Calculated properties

crystal; case; method; remark; barrier to permeation (highest point of the easiest path through the glass, relative to the free gas) [eV]; barrier to diffusion (highest point of the easiest path through the glass, relative to the lowest site) [eV]
non-crystalline GeS2; one H2O molecule, at one cell's bottleneck, centred 2.58 Å from the nearest atom of the undisturbed glass, closest contact H to S 2.44 Å; r2SCAN on r2SCAN+rVV10 geometries; "not checked against measurements; a learned potential made the glass; what the saddle joins is unconfirmed; the barrier is only a lower bound for its path; one of the path's saddles is unconfirmed, so the barrier may be too low; a lower path may be missing"; 0.28; 1.54